First-principles data

Task: estimate the PET-OMat-S (machine-learned potential) result for Nb5WCr4 [P4/mmm].
Answer: bulk modulus 204 GPa

Task: estimate the PET-MAD-S 1.6 (machine-learned potential) result for Ag3PSe4 [Pmn21].
Answer: shear modulus (Hill average) 13.09 GPa, Young's modulus (Hill average) 35.50 GPa, Poisson's ratio (Hill average) 0.355, longitudinal speed of sound in a polycrystal 3.194 km/s, transverse speed of sound in a polycrystal 1.513 km/s and elastic Debye temperature 174.9 K

Q: What does GGA-PBEsol give for Au4Ag4Si [I4/mmm]?
A: The volume is 17 Å³ per atom.

Q: What does MACE-MPA-0 (machine-learned potential) give for Co6Pd2Sn3Sb [Pmm2] (remark: without LO-TO splitting)?
A: The top optical phonon is 228 cm⁻¹.

Task: estimate the TPSS result for Bi8Te3 [R-3m] (at a pressure of 8 GPa).
Answer: calculated band gap 0.0 eV

Task: estimate the MACE-MPA-0 (machine-learned potential) result for LaZrCo2Ge2 [P-3m1] (remark: without LO-TO splitting).
Answer: top optical phonon 203 cm⁻¹

Task: estimate the r2SCAN meta-GGA result for Mg2Sc6O [Fm-3m] (-4.5% biaxial strain in the (110) plane).
Answer: density of states within about 0.2 eV of the Fermi level 0.940 states/eV per atom, energy relative to the unstrained cell 42.65 meV/atom and mean in-plane stress, positive in tension -7.663 GPa

Task: estimate the PET-MAD-S 1.6 (machine-learned potential) result for In2Ga4AlSb7 [R3m] (under biaxial strain of +3% in the (11-20) plane).
Answer: volume 32 Å³ per atom

Task: estimate the r2SCAN meta-GGA result for ordered Si1.5Sn0.5C [P3m1] (under biaxial strain of -0.75% in the (0001) plane).
Answer: volume 15 Å³ per atom

Q: What does BEEF-vdW give for C3H6N8 [P-1]?
A: The calculated band gap is 4.1 eV.

Q: What does OFR2 give for La2Sc2HfZrPt4 [C222]?
A: The volume is 23 Å³ per atom.

Task: estimate the r2SCAN meta-GGA result for K2Cd2STeSe [Cm] (under biaxial strain of -0.75% in the (001) plane).
Answer: calculated smallest direct gap 1.782 eV